Simulation summary

* indium bismuthide, (100)-oriented film, about 12 Å thick, with Sb for the outermost Bi: PBEsol mean distance to the nearest neighbour 3.038 Å, height between the outermost atoms 9.621 Å, distance from a replaced site to the nearest atom of the rest of the film 2.966 Å
* (1 0 0) RhPd2 surface [C2/m, no. 12], 13.5 Å film: PBE mean distance to the nearest neighbour 2.706 Å, distance between the film's outermost nuclei 11.36 Å, shortest distance between two atoms 2.650 Å
* Pd2GaSb, (100)-oriented film, about 7 Å thick (on the ordered crystal's own axes), with Pb for the outermost Sb: PBEsol mean distance to the nearest neighbour 2.533 Å, height between the outermost atoms 6.317 Å, distance from a replaced site to the nearest atom of the rest of the film 2.761 Å
* (0001) rhombohedral antimony surface [R-3m, no. 166], 18.4 Å film: PBEsol mean distance to the nearest neighbour 2.926 Å, distance between the film's outermost nuclei 16.31 Å, shortest distance between two atoms 2.924 Å
* zinc-blende CuCl [F-43m], (110) surface, 5.6 Å film: PBEsol mean distance to the nearest neighbour 2.254 Å, distance between the film's outermost nuclei 4.284 Å, shortest distance between two atoms 2.233 Å
* NbWGe2Si2 [Amm2], (010) surface, 4.7 Å film: PBE mean distance to the nearest neighbour 2.587 Å, distance between the film's outermost nuclei 3.178 Å, shortest distance between two atoms 2.527 Å
* chromium dioxide, (100)-oriented film, about 9 Å thick, with S for the outermost O: PBEsol mean distance to the nearest neighbour 1.891 Å, height between the outermost atoms 9.602 Å, distance from a replaced site to the nearest atom of the rest of the film 2.239 Å
* LaYO3 [P21/m], (010) surface, 5.6 Å film: PBEsol mean distance to the nearest neighbour 2.191 Å, distance between the film's outermost nuclei 4.161 Å, shortest distance between two atoms 2.128 Å
* (1 1 0) elpasolite dipotassium sodium hexafluoroaluminate surface, 8.6 Å film: r2SCAN mean distance to the nearest neighbour 2.019 Å, distance between the film's outermost nuclei 8.066 Å, shortest distance between two atoms 1.751 Å
* (11-20) O2-type LCO surface, 4.2 Å film: PBEsol mean distance to the nearest neighbour 1.826 Å, distance between the film's outermost nuclei 2.700 Å, shortest distance between two atoms 1.765 Å
* (11-20) TiSiC2 surface [R3m, no. 160], 8.0 Å film: PBE mean distance to the nearest neighbour 1.898 Å, distance between the film's outermost nuclei 6.626 Å, shortest distance between two atoms 1.812 Å
* TaMoO4 [Pm, no. 6], atomically thin sheet, 1 layer: rev-vdW-DF2 mean distance to the nearest neighbour 2.053 Å, height between the outermost atoms 2.395 Å, lattice constant a 2.898 Å, lattice constant b 5.029 Å
* (1 0 0) rutile tungsten dioxide surface, 12.5 Å film: PBE mean distance to the nearest neighbour 1.944 Å, distance between the film's outermost nuclei 12.57 Å, shortest distance between two atoms 1.873 Å
* WAu3 [Fm-3m, no. 225]: r2SCAN mean distance to the nearest neighbour 2.804 Å, lattice constant a 6.475 Å, mean distance from Au to its 8 nearest neighbours 2.804 Å, mean distance from W to its 8 nearest neighbours 2.804 Å
* (1 1 0) HfSnS4 surface [Imma, no. 74], 10.3 Å film: PBEsol mean distance to the nearest neighbour 2.447 Å, distance between the film's outermost nuclei 8.587 Å, shortest distance between two atoms 2.392 Å
* WMo2S3Se3 [Cm], sheet, 2 layers: PBE+D3(BJ) mean distance to the nearest neighbour 2.444 Å, height between the outermost atoms 9.670 Å, mean spacing of the layers 6.244 Å
* In4TeSSe2 [Cm, no. 8], atomically thin sheet, 2 layers: PBE+D3(BJ) mean distance to the nearest neighbour 2.644 Å, height between the outermost atoms 14.02 Å, mean spacing of the layers 8.408 Å
* (1 1 1) L12 Au3Ni surface, 4.6 Å film: PBEsol mean distance to the nearest neighbour 2.658 Å, distance between the film's outermost nuclei 2.459 Å, shortest distance between two atoms 2.658 Å
* (1 0 0) Ti3Pt2NiGe3 surface [I-4m2, no. 119], 6.2 Å film: PBE mean distance to the nearest neighbour 2.465 Å, distance between the film's outermost nuclei 4.498 Å, shortest distance between two atoms 2.326 Å
* (0 1 0) TiTaCoAl3 surface [Amm2, no. 38], 3.8 Å film: PBEsol mean distance to the nearest neighbour 2.478 Å, distance between the film's outermost nuclei 2.696 Å, shortest distance between two atoms 2.304 Å
* (11-20) ZnInAlO4 surface [R3m, no. 160], 8.2 Å film: PBE mean distance to the nearest neighbour 1.924 Å, distance between the film's outermost nuclei 6.855 Å, shortest distance between two atoms 1.783 Å
* ruthenium metal, (10-10)-oriented film, about 7 Å thick, with Ir for the outermost Ru: PBE mean distance to the nearest neighbour 2.618 Å, height between the outermost atoms 5.220 Å, distance from a replaced site to the nearest atom of the rest of the film 2.616 Å
* (0 0 1) Ru2Rh surface [Cmcm, no. 63], 6.4 Å film: PBEsol mean distance to the nearest neighbour 2.582 Å, distance between the film's outermost nuclei 4.252 Å, shortest distance between two atoms 2.570 Å
* (1 1 0) MnCoSn2 surface [Fm-3m, no. 225], 8.9 Å film: PBEsol (remark: not the ground state) mean distance to the nearest neighbour 2.656 Å, distance between the film's outermost nuclei 7.332 Å, shortest distance between two atoms 2.515 Å